First-principles data

The (100) face of Cs2 Sb1 Tl1 in #44 (9.2 Å film) was studied in HSE06 hybrid DFT, where its computed band gap equals 1.18 eV. Within r2SCAN meta-GGA, Ge1 Mn1 Sc1 in #189 is found to have an electronic DOS in a window of about ±0.2 eV centered on the Fermi energy of 0.573 states/eV per atom, a spin polarization P close to the Fermi level of -26.82 % and a maximum site-projected spin moment of 3.798 μ_B. N4 Ti1 W3 in #44 was studied in r2SCAN+SOC, where its electronic DOS in a window of about ±0.4 eV centered on the Fermi energy equals 0.379 states/eV per atom. Within WC, a substitutional niobium impurity at the hafnium site (site 1 of 2) in As1 C2 Hf4 Sb1 in #187 (1 in 16) is found to have an electronic DOS in a window of about ±0.4 eV centered on the Fermi energy of 0.415 states/eV per atom. Mg substituting for W in WPt2 in Immm (1 in 9) was studied in HSE06 hybrid DFT, where its electronic DOS in a window of about ±0.4 eV centered on the Fermi energy equals 0.389 states/eV per atom. Ru3Co4Rh in Pmm2 was studied in BEEF-vdW (remark: doubtful: it includes the strain energy of another functional's geometry), where its Ru3Rh5–Ru3Co5 mixing energy (Pmm2 endmembers as reference) equals 6.594 meV/atom. Within HSE06 hybrid DFT, a neutral arsenic-on-manganese antisite in As2 Ba1 Mn2 O1 in #123 (24-atom cell) is found to have an electronic DOS in a window of about ±0.4 eV centered on the Fermi energy of 0.284 states/eV per atom, a spin polarization P close to the Fermi level of 14.79 %, a net magnetic moment of the simulation cell (spin only) of 4.654 μ_B and a maximum site-projected spin moment of 3.916 μ_B. A substitutional yttrium impurity at the lanthanum site (site 1 of 4) in H-type lanthanum disilicate in #2 (1 in 8) was studied in r2SCAN meta-GGA, where its computed width of the largest electronic gap close to EF equals 5.240 eV and its computed E_LUMO − E_HOMO equals 5.240 eV. The (100) face of Pt1 Sr1 Zn1 in #129 (4.3 Å film) was studied in GAM (remark: doubtful: it includes the strain energy of another functional's geometry), where its specific surface energy equals 0.60 J/m². Within r2SCAN meta-GGA, Fe1 La4 Os1 Rh2 Si8 in #8 is found to have a computed band gap of 0.00 eV. A neutral aluminum vacancy defect (next to 8 Al and 4 Mo) in Al12 Mo2 Nb1 Ti1 in #139 (32-atom cell, from the pure elements) was studied in r2SCAN meta-GGA, where its defect formation energy equals 0.99 eV. Within MS-B86bl, Nb2 Si2 V1 in #127 is found to have an electronic DOS in a window of about ±0.4 eV centered on the Fermi energy of 0.625 states/eV per atom.